First-principles data

Formula & Symmetry & Case & Functional & Remark & Defect formation energy E^f for a mid-gap Fermi level [eV] & Thermodynamically stable charge state at E$_{F}$ = E$_{VBM}$ + E$_{g}$/2 [e] \\
\hline
B-niobium pentoxide & C2/c & C$_{i}$ center, chemical potentials referenced to the elemental phases & rev-vdW-DF2 with HSE06 band edges & a lower state may be missing; not checked against measurements & -1.24 & 4 \\